With r²SCAN, we obtain for double perovskite Ba2DySbO6 a bulk over shear modulus of 1.67, a longitudinal sound speed of 6.04 km/s, a transverse sound speed of 3.49 km/s, a mean sound speed of 3.87 km/s, a Debye temperature of 467 K and a minimum lattice thermal conductivity of 1.2 W/(m K).